Computed values

alpha-Sr2VO4 in I4/mmm, Na substituting for V, 1 in 5 | HSE06 | D(E) averaged from about 0.4 eV below to about 0.4 eV above EF: 0.051 states/eV per atom | spin polarization P close to the Fermi level: 96.54 % | M_tot per cell: 1 μB | largest single-site spin moment (m_max): 0.222 μB
Mg₆Ir₂Rh in P3̄m1, (0001)-oriented surface, 8.4 Å thick | vdW-DF2 (remark: doubtful: it includes the strain energy of another functional's geometry) | surface energy per unit area: 0.87 J m⁻²
ordered In₀.₂₅Al₀.₇₅P₀.₅As₀.₅ in Cm, (010)-oriented surface, 8.0 Å thick | r²SCAN+D3(BJ) | surface energy per unit area: 0.99 J m⁻²
Cr4AlB6 in Cmmm, Ge substituting for Al, 1 in 4 | r²SCAN+rVV10 | energy of substitution: 1.59 eV
ordered Sn₀.₆Si₀.₄ in Cm, Ge-on-Si substitution (next to 1 Si and 3 Sn), 1 in every 12 substituted | PBEsol | D(E) averaged from about 0.4 eV below to about 0.4 eV above EF: 0.101 states/eV per atom
KNaTiF6 in P312, neutral O interstitial, 27-atom cell | HSE03 | calculated maximum bandgap in the neighbourhood of the Fermi energy: 4.896 eV | calculated ε(lowest unoccupied) − ε(highest occupied): 4.896 eV
Zr12Al5InN6 in P-62m | SCAN+rVV10 (remark: doubtful: it includes the strain energy of another functional's geometry) | E_f: -1.28 eV/atom
LuSc₅Hf₂N₈ in Immm | PET-OMat-S (machine-learned potential) | isotropic shear modulus μ (Hill approximation): 160.4 GPa | Hill Young's modulus EH: 383.0 GPa | Γ-point frequency of the computational cell's topmost phonon branch: 648.4 cm-1 | Sc₃HfN₄–Lu₃HfN₄ mixing energy (Cmmm endmembers as reference): 2.426 meV per atom | Poisson's ratio (Voigt–Reuss–Hill average): 0.194 | polycrystalline longitudinal elastic wave velocity vl: 7.420 km/s
Ir₂RhGa₆ in P3̄m1 | PBEsol | D(E) averaged from about 0.4 eV below to about 0.4 eV above EF: 0.420 states/eV per atom
RhCoCu₂Al₆ in P3m1, Fe-on-Al substitution (next to 6 Al, 1 Co, 1 Cu and 3 Rh), 1 in every 18 substituted | PBEsol | D(E) averaged from about 0.4 eV below to about 0.4 eV above EF: 0.417 states/eV per atom | spin polarization P close to the Fermi level: -9.09 % | M_tot per cell: 3.499 μB | largest single-site spin moment (m_max): 2.882 μB
In4SbSe3 in I4/mmm, neutral Sb-on-Se antisite (site 2 of 2), 32-atom cell, from the pure elements | r²SCAN+SOC (remark: doubtful: it includes the strain energy of another functional's geometry) | E_form: 0.93 eV
Hf₂RuSi₂ in C2/m | PET-OMAD-S (machine-learned potential) | isotropic shear modulus μ (Hill approximation): 91.61 GPa | Hill Young's modulus EH: 232.1 GPa | Poisson's ratio (Voigt–Reuss–Hill average): 0.267 | polycrystalline longitudinal elastic wave velocity vl: 5.225 km/s | transverse acoustic velocity vT in polycrystalline form: 2.947 km/s | Debye temperature (elastic): 385.8 K
TiTaCu in P4/nmm, (100)-oriented surface, 4.8 Å thick | PBEsol | electron work function: 3.72 eV
ordered In₀.₆₂₅Ga₀.₃₇₅Te₀.₂₅Se₀.₇₅ in P1, Cl-on-Se substitution (site 3 of 6), 1 in every 12 substituted | rVV10 | energy of substitution: 0.14 eV
BaYb₂NiO₅ in Immm, (100)-oriented surface, 3.7 Å thick | PBEsol (remark: 4f moments left out) | largest single-site spin moment (m_max): 1.452 μB
CoPSe in P2₁/c | r2SCAN | electron effective mass m*: 0.73 m_0
NbFeNiGa in I-4m2, neutral Fe-on-Nb antisite, 32-atom cell | r2SCAN (remark: doubtful: the cells may be in different spin or electronic states, so their differences needn't come from the stated change) | D(E) averaged from about 0.4 eV below to about 0.4 eV above EF: 0.735 states/eV per atom | M_tot per cell: 17.83 μB
YCoAl₂ in Cmcm, (001)-oriented surface, 10.5 Å thick | WC (remark: doubtful: it includes the strain energy of another functional's geometry) | surface energy per unit area: 1.79 J m⁻²
Rh2O3 in Pbcn, (100) surface, 10.8 Å film | PBEsol | calculated smallest valence-to-conduction band gap at the same k-point: 0.460 eV [measured: bulk Rh2O3 (III, Pbca): band gap 1.2 eV]
Au3Cu2, (001) film, about 13 Å thick ({111} on the underlying tetragonal axes), with Zn for the outermost Au | PBEsol | D(E) averaged from about 0.2 eV below to about 0.2 eV above EF: 0.290 states/eV per atom
CaTi₂WO₈ in C2/m, (100)-oriented surface, 7.0 Å thick | HISS | calculated smallest valence-to-conduction band gap at the same k-point: 5.346 eV
K₂TeBr₄I₂ in C2/m | GAM (remark: doubtful: it includes the strain energy of another functional's geometry) | E_f: -1.00 eV/atom
CoPtGe₂ in P2₁/m | HISS | D(E) averaged from about 0.4 eV below to about 0.4 eV above EF: 0.122 states/eV per atom
RhCu4Zn5 in P4/mmm, (101) surface, 5.8 Å film | r²SCAN+SOC | electron work function: 4.24 eV